Task: estimate the LDA result for In2TeSe in R3m.
Answer: min. optical phonon freq. at Γ (imag. as negative) 35.96 cm^-1

Q: What does GFN1-xTB (tight binding) give for B6AlP7 in R3m?
A: The cell volume per atom is 13.2 Å³ per atom.